Simulation summary

Calculations on Pd_Co in MgCo₂P₂ (I4/mmm, no. 139) (sublattice concentration 1/10) with MGGAC yield an electronic density of states near the Fermi level (within about 0.4 eV) of 0.577 states/eV per atom. Calculations on Zn_Ge in ScAlGe (I4/mmm, no. 139) (sublattice concentration 1/10) with PET-OMat-S (machine-learned potential) yield a substitution energy of 0.6 eV. Calculations on V_C× (site 2 of 2) in Ti₄C₃O (Cmmm, no. 65) (32-atom supercell, elemental reference states) with MACE-MPA-0 (machine-learned potential) yield a formation energy E_f of 0.8 eV. Calculations on Seᵢ× in ordered Ba₀.₅Sr₀.₅SeO₃ (R3̄, no. 148) (30-atom supercell, elemental reference states) with r²SCAN+rVV10 yield a formation energy E_f of 1.6 eV. With rVV10, we obtain for a 2D sheet of AuTlBr₄ (C2/m, no. 12) (2-layer stack) an EA of 6.0 eV. Calculations on C_P in Ca₅SbP₂ (Fmmm, no. 69) (sublattice concentration 1/8) with DFT-HSE06 yield an electronic density of states near the Fermi level (within about 0.4 eV) of 0.236 states/eV per atom. Calculations on KTlInTiCl₆ (R3, no. 146) with DFT-HSE06 (remark: doubtful) yield a computed electronic band gap of 2.6 eV. With r²SCAN+D3(BJ)-ATM, we obtain for molybdenum hemicarbide (Pnnm, no. 58) an atomic volume of 12 Å³ per atom. Calculations on Ga substituting for Ta in ferroelectric LiTaO3 (R3c) (12.5% Ga) with DFT-r2SCAN yield a computed maximum gap around the Fermi energy of 3.225 eV and a computed energy of the lowest unoccupied state relative to the highest occupied state of 0.675 eV. When undoped LiTaO3 (R3c) is measured, the band gap is 4.7 eV. With DFT-r2SCAN, we obtain for Na₂OsRuF₁₂ (C2, no. 5) (remark: doubtful: it includes the strain energy of another functional's geometry) a formation energy of -2.3 eV atom⁻¹. Calculations on a neutral Sn-on-Pt antisite in Hf6PtSn (Pm-3) (32-atom cell) with DFT-HSE06 yield an electronic density of states near the Fermi level (within about 0.4 eV) of 0.597 states/eV per atom. With DFT-HSE06, we obtain for Cs₂GeSe₄ (P1̄, no. 2) a computed maximum gap around the Fermi energy of 2.632 eV and a computed energy of the lowest unoccupied state relative to the highest occupied state of 2.632 eV.